DFT results

Tc$_6$PdPt [P-6m2]
functional: DFT-r2SCAN
electrons per atom (filled shells, Tc 4d): 6.0
band centre from the Fermi level (filled shells, Tc 4d): -3.08 eV
electrons per atom (filled shells, Pd 4d): 9.1
band centre from the Fermi level (filled shells, Pd 4d): -4.16 eV
electrons per atom (filled shells, Pt 5d): 8.7
band centre from the Fermi level (filled shells, Pt 5d): -4.49 eV

TiTaCAs [P-3m1]
functional: DFT-r2SCAN
electrons per atom (filled shells, Ti 3d): 2.8
band centre from the Fermi level (filled shells, Ti 3d): -2.72 eV
electrons per atom (filled shells, Ta 5d): 3.9
electrons per atom (filled shells, C 2p): 3.4
band centre from the Fermi level (filled shells, C 2p): -4.26 eV
electrons per atom (filled shells, As 4s): 1.6

Sr$_3$Pd$_2$Sn$_3$ [Cmcm]
functional: DFT-r2SCAN
electrons per atom (filled shells, Pd 4d): 9.4
band centre from the Fermi level (filled shells, Pd 4d): -2.94 eV
electrons per atom (filled shells, Sn 5s): 1.6
band centre from the Fermi level (filled shells, Sn 5s): -7.12 eV
electrons per atom (filled shells, Sn 5p): 3.3
band centre from the Fermi level (filled shells, Sn 5p): -1.91 eV

Pr$_2$SiO$_4$(CN$_2$) [P-1]
functional: DFT-r2SCAN
electrons per atom (filled shells, Pr 5d): 1.2
band centre from the valence band top (filled shells, Pr 5d): -3.55 eV
electrons per atom (filled shells, Si 3p): 0.8
band centre from the valence band top (filled shells, Si 3p): -4.62 eV
electrons per atom (filled shells, C 2p): 1.9
band centre from the valence band top (filled shells, C 2p): -4.54 eV

MgPdPtAu [Pmmm]
functional: DFT-r2SCAN
electrons per atom (filled shells, Pd 4d): 9.5
band centre from the Fermi level (filled shells, Pd 4d): -2.46 eV
electrons per atom (filled shells, Pt 5d): 9.3
band centre from the Fermi level (filled shells, Pt 5d): -2.60 eV
electrons per atom (filled shells, Au 5d): 9.7
band centre from the Fermi level (filled shells, Au 5d): -4.45 eV

FrPa$_2$F$_{11}$ [Ibam]
functional: DFT-r2SCAN
electrons per atom (filled shells, Pa 6d): 1.2
band centre from the valence band top (filled shells, Pa 6d): -2.46 eV
electrons per atom (filled shells, Pa 5f): 1.3
band centre from the valence band top (filled shells, Pa 5f): -1.44 eV
electrons per atom (filled shells, F 2p): 5.4
band centre from the valence band top (filled shells, F 2p): -1.44 eV

Sc$_6$P$_3$TeS$_2$ [C2/m]
functional: DFT-r2SCAN
electrons per atom (filled shells, Sc 3d): 1.9
band centre from the Fermi level (filled shells, Sc 3d): -3.31 eV
electrons per atom (filled shells, P 3p): 4.1
band centre from the Fermi level (filled shells, P 3p): -3.55 eV
electrons per atom (filled shells, Te 5s): 1.7
band centre from the Fermi level (filled shells, Te 5s): -12.71 eV

TlTiVO$_6$ [P4$_2$nm]
functional: DFT-r2SCAN
electrons per atom (filled shells, V 3d): 2.8
band centre from the valence band top (filled shells, V 3d): -4.10 eV
electrons per atom (filled shells, O 2p): 4.8
band centre from the valence band top (filled shells, O 2p): -2.93 eV

LaNb2Os2 [I4/mmm]
functional: DFT-r2SCAN
electrons per atom (filled shells, La 5d): 2.1
band centre from the Fermi level (filled shells, La 5d): -2.25 eV
electrons per atom (filled shells, La 4f): 0.2
band centre from the Fermi level (filled shells, La 4f): -1.92 eV
electrons per atom (filled shells, Nb 4d): 4.2
band centre from the Fermi level (filled shells, Nb 4d): -2.42 eV

Ba$_2$RhSb [Amm2]
functional: r2SCAN+rVV10
electrons per atom (filled shells, Sb 5p): 4.4
band centre from the Fermi level (filled shells, Sb 5p): -2.60 eV

Sr$_6$Si$_5$N$_2$ [Pmmn]
functional: DFT-r2SCAN
electrons per atom (filled shells, Si 3p): 3.3
band centre from the Fermi level (filled shells, Si 3p): -2.59 eV
electrons per atom (filled shells, N 2p): 4.6
band centre from the Fermi level (filled shells, N 2p): -3.35 eV

LuPdAs [P-62m]
functional: DFT-r2SCAN
electrons per atom (filled shells, Lu 5d): 2.2
electrons per atom (filled shells, Lu 4f): 14
band centre from the Fermi level (filled shells, Lu 4f): -5.46 eV
electrons per atom (filled shells, Pd 4d): 9.3
band centre from the Fermi level (filled shells, Pd 4d): -3.50 eV
electrons per atom (filled shells, As 4s): 1.5

Tl2PdSe2 [Pbam]
functional: r2SCAN+rVV10
electrons per atom (filled shells, Tl 6s): 1.8
band centre from the Fermi level (filled shells, Tl 6s): -5.50 eV
electrons per atom (filled shells, Tl 6p): 1.1
electrons per atom (filled shells, Pd 4d): 9.0
band centre from the Fermi level (filled shells, Pd 4d): -3.41 eV
electrons per atom (filled shells, Se 4p): 4.4

Cu7Ag2 [I4/mmm]
functional: DFT-r2SCAN
electrons per atom (filled shells, Cu 3d): 9.8
band centre from the Fermi level (filled shells, Cu 3d): -2.92 eV
electrons per atom (filled shells, Ag 4d): 9.9
band centre from the Fermi level (filled shells, Ag 4d): -5.03 eV

CrI2·2H2O [C2/m]
functional: r2SCAN+U+rVV10
electrons per atom (filled shells, I 5p): 5.5
band centre from the valence band top (filled shells, I 5p): -2.64 eV

Ti$_5$Te$_6$Se$_2$ [C2/m]
functional: r2SCAN+rVV10
electrons per atom (filled shells, Se 4p): 4.5
band centre from the Fermi level (filled shells, Se 4p): -3.36 eV